First-principles data

formula  space group  theory  volume per atom [Å3/atom]
ordered TiMnCoGa0.5Al0.5  P-4m2, No. 115  PET-OMat-S (machine-learned potential)  12.5